| compound | space group | method | energy offset ΔE to the next same-spin valence band [eV] | energy spacing ΔE between the α- and β-spin valence-band tops [eV] |
|---|---|---|---|---|
| RbNaTcF₆ | P3̄1c, #163 | r²SCAN | 0.00 | 2.82 |